Computed values

hydroxylated monoclinic HfO2(-111) slab carrying 2.3 terminal OH groups, 2.3 bridging OH groups and 2.3 H2O molecules per square nanometer of surface, surface Hf atom (bonded to 6 O, and to O of the adsorbate; 1.9 Å below the adsorbate-free surface's top heavy atom) beside reacted hexafluoroacetylacetone (enol) (split into C5HF6O2 (on Hf) and H (on O)), θ = 0.76 nm⁻²
functional: PBEsol ΔSCF on r2SCAN+rVV10 geometries
remark: its lab check passed, but had no case like this; other products may be lower; less sure for a transition metal in a compound
core-level Hf 4f7/2 binding-energy shift (relative to the substrate's own line): 0.45 eV